Compound	Symmetry	Case	Functional	Density of states within about 0.4 eV of the Fermi energy [states/eV per atom]	Spin polarization near the Fermi level [%]	max. atomic spin moment m$_s$ [μB]
trigonal Ti$_3$Ta$_3$V$_2$C$_4$	P3m1	substitutional Hf impurity at the Ta site (Hf$_{\mathrm{Ta}}$) (site 2 of 3), 1/12 substitution	PBEsol	0.707	11.35	1.283